formula  case  functional  remark  mean length of the stretching bonds [Å]  Cartesian force constant between the bond's two atoms (along the bond) [eV/Å²]  share of the named motion in the band [%]
a-SiO$_2$ terminated by OH at an areal density of 4.1 nm⁻²  band of the antisymmetric Si-C stretch of CH3 bonded to Si (mixed with the rock of CH3 bonded to Si; skeletal bend at Si bonded to two C, N and O; one mode per cell) at the reacting site before the step O-H* + O-SiMe2(NMe2)* → (O)2SiMe2* + HNMe2 (earlier: SiMe2(NMe2)2 binds at O-H and loses NMe2 as HNMe2), simulation cell of 1.5 nm²  r2SCAN+rVV10  one small patch, and a learned potential made the glass  1.852  15.6  45
H–Si(111) (one Si–H bond per surface Si)  band of the Hf-N stretch of N bonded to two C and Hf (mixed with the rock of CH3 bonded to C; skeletal bend at N bonded to two C and Hf; 2 modes per cell) at the reacting site after the step Si-H* + Hf(NEtMe)4 → Si-Hf(NEtMe)3* + HNEtMe, simulation cell of 1.2 nm²  r2SCAN+rVV10  the product may have lower forms  2.011  19.7  30